Crystal  Case  Theory  Remark  ΔZPE‡ (transition state minus adsorbed state) [eV]  Difference in zero-point energy between the transition state and the separated reactants [eV]
clean Si(001)-(2×1) with rebonded SB steps  reaction NH3(g) → NH2* + H* (dissociative adsorption) at two neighbouring rebonded atoms at a step's foot (bare Si and bare Si), 4.73 nm² cell  r2SCAN+rVV10  its electronic state is in doubt; other bonds change too; the steps were kept buckled, though a level form with spins is lower in some methods  -0.18  -0.03